First-principles data

[revTPSS] LiMgZrAu intermetallic (F4̄3m, No. 216) (remark: doubtful: the gap is so narrow that the bands may be inverted): electron effective mass = 0.28 electron masses
[r2SCAN+D3(BJ)] Al₂In₂Te₃S₃ (Cm, No. 8): electron effective mass = 0.61 electron masses